Formula, Space group, System, Theory, Remark, Surface energy [J/m2]
SnC (tin carbide), P3m1, "(11-20) surface, 3.6 Å thick layer", DFT (LDA), doubtful: it includes the strain energy of another functional's geometry, 1.01